First-principles data

α-quartz SiO₂(101̄0) with 7.6 vicinal silanols per nm², etch step (*O)2Si(OH)2 + H2O(g) → (*O)Si(OH)3 + *OH (H2O breaking the Si-O back bond; once the site has reacted with 1 H2O), cell area 1.31 nm² | r2SCAN+rVV10 | shift in the cell's outward dipole moment in the adsorbed-product state, referenced to the surface before the step: 0.55 e Å